DFT results

Compound  Space group  Case  Theory  E_surf [J/m^2]
trigonal AlSiTe₃  P3̄1m, trigonal  (101̄3) surface  r2SCAN+rVV10  0.25